Simulation summary

TaNb3Se2 in P4mm (+1.5% biaxial strain in the (001) plane) was studied in HSE06+D3(BJ), where its cell volume per atom equals 17.5 Å^3/atom. HfZr3Nb4N4 in I4mm, no. 107 was studied in r2SCAN, where its cell volume per atom equals 14.4 Å^3/atom.